LiLaAsH (space group P-6m2) | PBE | D_calc 5.47 g/cm³ | signed distance to the hull of all other phases (positive above) -63 meV/atom | E_coh 3.82 eV/atom
YRe3B2 (space group P6/mmm) | r2SCAN | D_calc 13.42 g/cm³ | signed distance to the hull of all other phases (positive above) 185 meV/atom | E_coh 6.74 eV/atom | N(EF) 0.62 per eV per atom
Cs₂NiPdF₆ (space group P4/mmm) | r2SCAN+U | D_calc 5.76 g/cm³ | signed distance to the hull of all other phases (positive above) 25 meV/atom
Cs₄InCrCl₈ (space group Cmmm) | r2SCAN+U | D_calc 3.36 g/cm³
Cs₂KAlP₂ (space group Ibam) | r2SCAN | D_calc 3.36 g/cm³ | signed distance to the hull of all other phases (positive above) -14 meV/atom | E_coh 2.74 eV/atom
mercurous tungstate (Hg₂WO₄) (space group C2/c) | r2SCAN+D4 | D_calc 9.53 g/cm³ | signed distance to the hull of all other phases (positive above) -24 meV/atom
FeOBr (space group Pmmn) | r2SCAN+rVV10 | D_calc 4.73 g/cm³ | signed distance to the hull of all other phases (positive above) 18 meV/atom | E_coh 4.33 eV/atom
Cr(SO₄)(OH) (space group Cc) | PBE | D_calc 3.14 g/cm³ | signed distance to the hull of all other phases (positive above) -1 meV/atom | E_coh 4.59 eV/atom
Zn₂MnI₆ (space group P2/c) | r2SCAN+U+rVV10 | D_calc 4.75 g/cm³ | signed distance to the hull of all other phases (positive above) 34 meV/atom
Ti₂Al₅Si (space group P4/mmm) | r2SCAN | D_calc 3.53 g/cm³ | signed distance to the hull of all other phases (positive above) 17 meV/atom | E_coh 4.42 eV/atom | N(EF) 0.28 per eV per atom
AsI3 (space group P21/c) | r2SCAN+D4 | D_calc 4.75 g/cm³; vs expt.: AsI3 (hexagonal, R-3): density = 4.73 g/cm³ (298 K)
CaMgPt (space group Pnma) | r2SCAN | D_calc 6.64 g/cm³ | signed distance to the hull of all other phases (positive above) -48 meV/atom | E_coh 4.03 eV/atom | N(EF) 0.34 per eV per atom
Sr₂AsF (space group Pnma) | r2SCAN | D_calc 4.29 g/cm³ | signed distance to the hull of all other phases (positive above) -4 meV/atom | E_coh 4.27 eV/atom
KGdO2 (space group R-3m) | PBE | D_calc 5.57 g/cm³ | signed distance to the hull of all other phases (positive above) -140 meV/atom | E_coh 5.38 eV/atom; vs expt.: density = 5.65 g/cm³ (α-NaFeO2 type, powder, directly measured, not X-ray density)
Ba₂SiSe₄ (space group P2₁/m) | PBE | D_calc 4.67 g/cm³ | signed distance to the hull of all other phases (positive above) -92 meV/atom | E_coh 4.17 eV/atom; vs expt.: density = 4.9 g/cm³ (monoclinic, calculated from X-ray cell)
TaReSi (space group P-62m) | r2SCAN | D_calc 14.84 g/cm³ | E_coh 7.25 eV/atom | N(EF) 0.734 per eV per atom